Simulation summary

| Formula | Symmetry | Theory | Elastic modulus C13 [GPa] | Elastic modulus C33 [GPa] | Elastic modulus C44 [GPa] |
|---|---|---|---|---|---|
| LiInTe2 | P-4m2, no. 115 | revPBE | 16.79 | 30.15 | 12.28 |